Computed values

Q: What does r²SCAN give for Co$_3$NiSi$_8$ in #221?
A: The Co-3d N(E$_F$) per eV per Co atom is 0.37, the Ni-3d N(E$_F$) per eV per Ni atom is 0.15 and the Si-3p N(E$_F$) per eV per Si atom is 0.17.

Q: What does r²SCAN give for Mg$_3$HfNi$_8$ in #160?
A: The Hf-5d N(E$_F$) per eV per Hf atom is 0.39 and the Ni-3d N(E$_F$) per eV per Ni atom is 0.90.

Task: estimate the r²SCAN result for Sr2In3Sn3 in Pmmm.
Answer: Sr-4d N(E$_F$) per eV per Sr atom 0.36, In-5s N(E$_F$) per eV per In atom 0.098, In-5p N(E$_F$) per eV per In atom 0.33, Sn-5s N(E$_F$) per eV per Sn atom 0.067 and Sn-5p N(E$_F$) per eV per Sn atom 0.44

Q: What does r²SCAN give for YNiSi2 in R-3m?
A: The Y-4d N(E$_F$) per eV per Y atom is 0.55, the Ni-3d N(E$_F$) per eV per Ni atom is 0.24 and the Si-3p N(E$_F$) per eV per Si atom is 0.16.